According to rVV10, MoTlOI4 (C2, No. 5) (remark: not the ground state; without LO-TO splitting) has a top zone-centre optical mode of 642 cm⁻¹.

According to PET-OMat-S (machine-learned potential), Ni5As (C2/m, No. 12) (remark: without LO-TO splitting) has a top zone-centre optical mode of 300 cm⁻¹.

At the r²SCAN level, Ti2Fe3Pt4 (C2/m, No. 12) (remark: without LO-TO splitting) shows a top zone-centre optical mode of 259 cm⁻¹.

According to PBEsol, BaNbRhAs2 (I-4m2, No. 119) (remark: without LO-TO splitting) has a top zone-centre optical mode of 262 cm⁻¹.